Simulation summary

- InGaZnO4 (amorphous), Ga atom (bonded to 4 O; 3.12 Å from the defect) at interstitial H (charge -1; as a hydroxyl; nearest metals Zn at 2.3 Å, Ga at 2.3 Å, Ga at 2.5 Å, Ga at 2.6 Å and Zn at 2.9 Å): r2SCAN meta-GGA (remark: not checked against measurements; a learned potential made the glass; it may ionize in a larger cell; metals trap two of the electrons, and in HSE06 such forms are almost never as stable as charge +1; without the cell's charged background, about 0.2 eV higher per unit of positive charge; with the core hole its sign may differ) initial-state Ga 1s binding energy relative to the average for gallium in the defect-free film -0.07 eV, Ga 1s binding energy shift in the initial-state approximation, relative to the same atom without the defect -0.02 eV